DFT results

When Sr2CaP2 (space group No. 72) is calculated with r²SCAN+rVV10, the modulus of elasticity in shear is 21.4 GPa, the tensile modulus is 54.9 GPa, the ν is 0.28, the density is 3.09 g/cm3, the K is 41.0 GPa and the elastic anisotropy (universal index) is 0.15. We ran r2SCAN on Sc2NbAlB8 (space group No. 191) and found that its imaginary part of the interband dielectric function at 3 eV is 11 and its imaginary part of the interband dielectric function at 5 eV is 9.2. We ran r²SCAN+rVV10 shifted to the HSE06 gap on Rb4CeU3Te8 (space group No. 166) and found that its calculated absorption edge offset above Eg is 0.01 eV, its direct absorption onset at α = 10 μm⁻¹ is 1.32 eV, its α at 589 nm (direct transitions only) is 7.9 per μm and its ideal PCE at 0.5 μm absorber thickness (direct transitions only) is 30.1 %. We ran r2SCAN on Nb3Rh2Ir3 (space group Pmmm) and found that its imaginary part of the interband dielectric function at 0.5 eV is 71, its imaginary part of the interband dielectric function at 0.75 eV is 52, its imaginary part of the interband dielectric function at 1 eV is 40, its imaginary part of the interband dielectric function at 1.25 eV is 33, its imaginary part of the interband dielectric function at 1.5 eV is 38 and its imaginary part of the interband dielectric function at 2 eV is 37. We ran r²SCAN+U on CePuI4 (space group Imma) and found that its enthalpy of formation is -1.53 eV per atom. When PdPtSb2 (space group No. 164) is calculated with r2SCAN, the zz component of the Pd electric-field-gradient tensor in its principal axis system is -6.20 ×10²¹ V/m², the electric field gradient asymmetry η at the palladium nucleus is 0.00, the modulus of the palladium nuclear quadrupole coupling e²Qq/h is 98.9 MHz, the highest-frequency Pd NQR line is 29.7 MHz, the zz component of the Sb electric-field-gradient tensor in its principal axis system is 3.01 ×10²¹ V/m² and the electric field gradient asymmetry η at the antimony nucleus is 0.00. We ran r2SCAN on Pr5C2Cl9 (space group No. 2) and found that its conduction-band effective mass at 18° from the c axis is 0.62 m_e, its electron effective mass me* (24° off the b-axis) is 1.6 m_e and its me* (4° from a*) is 8.7 m_e. Measurements on HfO2 (PbCl2 type, Pnma) find a bulk modulus of 340 GPa. We ran r2SCAN on hafnium oxide (HfO2) (space group No. 12) and found that its bandgap pressure coefficient αP is 27.7 meV/GPa, its calculated derivative of the band gap with respect to ln V is -5.07 eV, its calculated derivative of the smallest direct gap with respect to ln V is -5.18 eV and its K is 183 GPa. When AgCdVO4 (space group No. 62) is calculated with r2SCAN, the n-type DOS effective mass is 0.92 m_e, the NC (300 K) is 2.2e+19 cm⁻³, the spacing of the two lowest CBs is 0.37 eV, the effective mass of holes is 3.2 m_e, the mdh* is 8.0 m_e and the effective valence band density of states (300 K) is 5.7e+20 cm⁻³. We ran r2SCAN on Ti6TaIn (space group No. 166) and found that its real part of the dielectric function at 633 nm is 2.3 and its ε″(633 nm) is 19. When Rb3CeP2S8 (space group P21) is calculated with r²SCAN+rVV10, the nearest-neighbour P–S distance is 2.01 angstrom, the nearest-neighbour Ce–S distance is 2.91 angstrom and the nearest-neighbour Rb–S distance is 3.29 angstrom. We ran r²SCAN+rVV10 on meridianiite (MgSO4·11H2O) and found that its zz component of the S electric-field-gradient tensor in its principal axis system is -0.75 ×10²¹ V/m², its electric field gradient asymmetry η at the sulfur nucleus is 0.89, its modulus of the sulfur nuclear quadrupole coupling e²Qq/h is 1.27 MHz and its highest-frequency S NQR line is 0.711 MHz.